First-principles data

[DD-r2SCAN] monoclinic HfO2 [P21/c], interstitial F next to interstitial H, net spin 1 μB at charge -1 and 0 μB at charge -2, in a metastable form at charge -1 (remark: one charge is never the lowest (negative U); the pair isn't bound at some charges; such values missed their lab check): Franck–Condon relaxation energy in charge state -1 after a vertical transition from charge state -2 = 1.73 eV, Huang–Rhys factor in charge state -1, starting from the geometry of charge state -2 = 49, accepting-mode phonon energy ħΩ for charge state -1, along the -1/-2 configuration coordinate = 32 meV, Franck–Condon relaxation energy in charge state -2 after a vertical transition from charge state -1 = 2.19 eV, Huang–Rhys factor in charge state -2, starting from the geometry of charge state -1 = 52, accepting-mode phonon energy ħΩ for charge state -2, along the -1/-2 configuration coordinate = 39 meV